First-principles data

With HSE06, we obtain for MoGaAl in I41/amd a formation energy of -0.3 eV per atom.

With r2SCAN+rVV10, we obtain for hexagonal beryllium in P6₃/mmc, no. 194 a formation energy of 0.0 eV per atom.